First-principles data

Q: What does r2SCAN ΔSCF on HSE06 geometries give for a Si atom (bonded to 4 N at 1.70 to 1.75 Å; 2.8 Å from the defect's centre; 6.2 Å into the amorphous Si3N4 from the other interface) at interstitial Si (charge +2; 6.8 Å into the amorphous Si3N4 from the interface) in a stack of Si₃N₄ capped with SiO₂ (remark: atoms' shifts narrowly missed their lab check; one small model of the interface; includes a wider rearrangement of the stack; a bond of the stack has broken; the frozen core made Si's shifts 12% too large in test molecules; not converged with the cell's size)?
A: The ΔBE(Si 2p) vs. the interior mean of defect-free amorphous Si₃N₄ is 0.32 eV.